- gold monoselenide (AuSe) (Fm-3m, no. 225): PBE+D4 DOS within ~0.2 eV of EF 0.463 states/eV per atom, ΔE relative to C2/m (form 1) 72.91 meV/atom